First-principles data

crystal, symmetry, method, result
Li3BaSb2, C2/m, r²SCAN+rVV10, me* along c 0.23 m0; electron effective mass along [010] 0.56 m0; effective electron mass along a* 20 m0
monoclinic WLiF5, #15, r²SCAN+U, me* along a 16 m0; electron effective mass along [010] 22 m0
Ba3CeRu2O9, P63/mmc, r2SCAN meta-GGA, ab-plane effective electron mass 5.2 m0
monoclinic GaI2, #12, r²SCAN+rVV10, me* at 3° from the (100) plane normal 0.26 m0; effective mass of electrons at an angle of 3° to the crystallographic c axis 0.41 m0; electron effective mass along [010] 0.64 m0
tetragonal VCr2O5, #141, r²SCAN+U, ab-plane effective electron mass 1.4 m0; me* along c 1.9 m0
Cs2Pd3S4, Fmmm, r²SCAN+rVV10, me* along a 0.76 m0; electron effective mass along [010] 1.6 m0; me* along c 2.4 m0
triclinic PdRb4P2S8, #2, r²SCAN+rVV10, me* (2° from [10−1]) 1.4 m0; me* (21° from [101]) 20 m0
rhombohedral InErRb2I6, #148, r²SCAN+rVV10, ab-plane effective electron mass 0.68 m0; me* along c 1.0 m0
orthorhombic TiBaS3, #62, r2SCAN meta-GGA, electron effective mass along [010] 0.25 m0; me* along c 0.36 m0; me* along a 0.37 m0
monoclinic Ac2LaRb3S6, #12, r²SCAN+rVV10, me* (13° from [10−1]) 0.66 m0; me* perpendicular to that axis 0.62 m0
CsRb2H3, P-3m1, r²SCAN+rVV10, ab-plane effective electron mass 0.46 m0; me* along c 0.68 m0
tetragonal Sn2NiFeNb2, #122, r2SCAN meta-GGA, ab-plane effective electron mass 0.77 m0; me* along c 1.3 m0
tetragonal InGeWO6, #102, r²SCAN+U, ab-plane effective electron mass 1.5 m0; me* along c 15 m0
Li3TcH7, P1, r2SCAN meta-GGA, electron effective mass at 26° from the b axis 1.7 m0; effective mass of electrons at an angle of 4° to the crystallographic c axis 3.5 m0; me* at 4° from the (100) plane normal 23 m0
monoclinic GaSO4F, #15, r2SCAN meta-GGA, me* (5° from [10−1]) 0.38 m0; me* (5° from [101]) 0.55 m0; electron effective mass along [010] 0.66 m0
orthorhombic Li2CsAs, #59, r²SCAN+rVV10, electron effective mass along [010] 0.25 m0; me* along c 0.26 m0; me* along a 0.38 m0